Calculated properties

formula; space group; system; functional; residual resistivity [μΩ cm]; residual resistivity per defect concentration [μΩ cm per % of sites]
TiN; Fm-3m; randomly placed S atoms on N sites, 2.9 per 100 lattice sites, or 6% of the N sites, atoms at rest, averaged over directions; PBEsol + Kubo-Greenwood; 19.3; 6.7